Simulation summary

r²SCAN+D3(BJ)-ATM run on monoclinic Mo3 Se7 Te1 V1 (space group Cm, No. 8), 2D sheet, number of layers: 1 finished: formation enthalpy = -0.61 eV/atom
GGA-PBEsol run on cubic C6 Cr23 (space group Fm-3m, No. 225), Zr on the Cr site (12-fold site), 1 of 23 replaced finished: ΔE_sub = 0.94 eV
HSE run on tetragonal Au1 Pd2 Zr1(100) surface (space group I4/mmm, No. 139), 6.0 Å thick film finished: theoretical energy gap = 0.00 eV
PBEsol+DMFT run on trigonal Mn8 Ta3 Ti1 (space group P3m1, No. 156), Zr on the Ta site (next to 12 Mn, 3 Ta and 1 Ti), 1 of 9 replaced finished: maximum PM-phase persistent d-shell moment = 0.657 μ_B, largest instantaneous d-shell magnetic moment = 2.104 μ_B
GGA-PBEsol run on tetragonal Ca1 Cd1 K2 Sb2 (space group P-4m2, No. 115), Bi on the Cd site, 1 of 4 replaced (remark: doubtful: the moment doesn't fit the electron count, so bands are partly filled on this k-mesh) finished: total magnetic moment per cell = 0.704 μ_B, maximum site-projected spin moment = 0.156 μ_B
GGA-PBEsol run on orthorhombic Au1 Cu2 Pd6 Sn3 (space group Pmmm, No. 47), neutral Cu-site vacancy, 24-atom supercell finished: N(E) within ~0.4 eV of EF = 0.394 states/eV per atom
GGA-PBEsol run on orthorhombic Cr1 Pt5 (space group Cmmm, No. 65) finished: atomic volume = 14.6 Å³ per atom
r²SCAN+SOC run on rhombohedral Ag1 Mg1 Sc4 Zn2(11-20) surface (space group R-3m, No. 166), 11.9 Å thick film finished: work function = 3.87 eV